{"formula": "rhombohedral Li16Ta2ON8(0001) slab", "sg": "R-3", "case": "top layer 3 Li, then 3 N", "xc": "DFT-r2SCAN", "surface energy σ [J/m²]": 0.65}
{"formula": "orthorhombic manganese aluminum germanide(210) slab", "sg": "Pnma", "case": "top layer MnAlGe, then MnAlGe", "xc": "DFT-r2SCAN", "surface energy σ [J/m²]": 0.92}
{"formula": "orthorhombic magnesium silicon nitride(010) slab", "sg": "Pna2_1", "case": "top layer N, then MgSi", "xc": "DFT-r2SCAN", "surface energy σ [J/m²]": 2.16}
{"formula": "γ-cobalt(II) metavanadate(010) slab", "sg": "P-1", "case": "top layer O (out of 3 O), then 2 O (out of 3 O) and V", "xc": "r²SCAN+U", "surface energy σ [J/m²]": 0.51}
{"formula": "monoclinic La3AsO3(100) slab", "sg": "C2/m", "case": "top layer O, then La", "xc": "DFT-r2SCAN", "surface energy σ [J/m²]": 0.64}
{"formula": "orthorhombic Ba3Nb16O23(010) slab", "sg": "Cmmm", "case": "top layer BaO5, then 2 Nb", "xc": "DFT-r2SCAN", "surface energy σ [J/m²]": 0.83}
{"formula": "rhombohedral SrMn(SeO4)2(10-14) slab", "sg": "R-3", "case": "top layer O, then O and O", "xc": "r²SCAN+U", "surface energy σ [J/m²]": 0.24}
{"formula": "orthorhombic In3PS3(010) slab", "sg": "Pmn2_1", "case": "top layer InS, then S, InS and InP", "xc": "r²SCAN+rVV10", "surface energy σ [J/m²]": 0.71}
{"formula": "α-PbO2-type magnesium difluoride(110) slab", "case": "top layer F, then Mg", "xc": "DFT-r2SCAN", "surface energy σ [J/m²]": 0.93}
{"formula": "TiPtAl", "sg": "P63/mmc", "case": "(10-10) surface, ending in PtAl over 2 Ti", "xc": "DFT-r2SCAN", "surface energy σ [J/m²]": 2.25}
{"formula": "monoclinic Ca3Ga2P4(100) slab", "sg": "C2/c", "case": "top layer Ga, then P", "xc": "DFT-r2SCAN", "surface energy σ [J/m²]": 0.69}
{"formula": "inverse perovskite Ba3GeO(001) slab", "sg": "Pnma", "case": "top layer 2 Ba, then Ba", "xc": "r²SCAN+rVV10", "surface energy σ [J/m²]": 0.61}
{"formula": "tetragonal BaCr2As2(101) slab", "sg": "I4/mmm", "case": "top layer a half layer of Ba, then Cr", "xc": "DFT-r2SCAN", "surface energy σ [J/m²]": 0.97}
{"formula": "orthorhombic ordered Sn0.75Ge0.25O2(010) slab", "sg": "Immm", "case": "top layer 2 O, then Sn3GeO4", "xc": "DFT-r2SCAN", "surface energy σ [J/m²]": 1.27}
{"formula": "orthorhombic Ba2FeNi2N2(110) slab", "sg": "Cmce", "case": "top layer BaNi, then N", "xc": "DFT-r2SCAN", "surface energy σ [J/m²]": 1.08}
{"formula": "rhombohedral Gd6MoO12(11-20) slab", "sg": "R-3", "case": "top layer Gd, then O", "xc": "DFT-r2SCAN", "surface energy σ [J/m²]": 1.17}
{"formula": "triclinic Bi4Ta2O11(001) slab", "sg": "P-1", "case": "top layer a half layer of O, then O", "xc": "DFT-r2SCAN", "surface energy σ [J/m²]": 0.53}
{"formula": "hexagonal CeMgGa(10-10) slab", "sg": "P-62m", "case": "top layer Ce, then Ga", "xc": "DFT-r2SCAN", "surface energy σ [J/m²]": 1.15}
{"formula": "orthorhombic sodium tetrahydridogallate(001) slab", "sg": "Cmcm", "case": "top layer H, then NaGaH2", "xc": "DFT-r2SCAN", "surface energy σ [J/m²]": 0.13}
{"formula": "orthorhombic BaMn2O3(010) slab", "sg": "Immm", "case": "top layer BaMn2O3, then BaMn2O3", "xc": "r²SCAN+U", "surface energy σ [J/m²]": 0.81}
{"formula": "monoclinic diniobium trioxide(110) slab", "sg": "C2/c", "case": "top layer O, then O and Nb", "xc": "DFT-r2SCAN", "surface energy σ [J/m²]": 1.93}
{"formula": "tetrataenite (FeNi)", "case": "(100) facet, top layer a half layer of Ni, then Fe", "xc": "DFT-r2SCAN", "surface energy σ [J/m²]": 2.67}
{"formula": "tetragonal Ta3Ge(110) slab", "sg": "P4_2/n", "case": "top layer Ta, then Ta and TaGe", "xc": "DFT-r2SCAN", "surface energy σ [J/m²]": 2.07}
{"formula": "monoclinic AuNb4P2S20(100) slab", "sg": "C2/c", "case": "top layer 3 S, then S", "xc": "r²SCAN+rVV10", "surface energy σ [J/m²]": 0.15}